First-principles data

Calculations on o-ZrO<sub>2</sub> (Pca2₁, polar) with 1.56% of O sites vacant and uncompensated (no external stress, supercell composition Zr<sub>32</sub>O<sub>63</sub>) with r2SCAN+rVV10 (remark: not checked against measurements) yield a Hill bulk modulus of 207 GPa and a Hill shear modulus of 108 GPa.

With transition-state theory on RPBE//r2SCAN+rVV10, we obtain for the reaction O-SiHCl2* + NH3 → O-SiHCl(NH2)* + HCl (co-reactant's ligand exchange; following O-H* + SiHCl3 → O-SiHCl2* + HCl; the grafted Si is bonded to one O of the surface) on hydroxylated (101) surface of α-cristobalite SiO<sub>2</sub>, 4.9 OH nm⁻², all single silanols (surface cell area 1.63 nm²) (remark: r2SCAN+rVV10 missed its lab check on barriers; the products lie above the transition state) a log10 of the rate of crossing the barrier in s⁻¹ (from the gas at 1 Torr, per free site, 100 °C) of -3.9, a log10 of the rate of crossing the barrier in s⁻¹ (from the gas at 1 Torr, per free site, 200 °C) of -2.9, a log10 of the rate of crossing the barrier in s⁻¹ (from the gas at 1 Torr, per free site, 300 °C) of -2.3 and a log10 of the rate of crossing the barrier in s⁻¹ (from the gas at 1 Torr, per free site, 400 °C) of -1.8.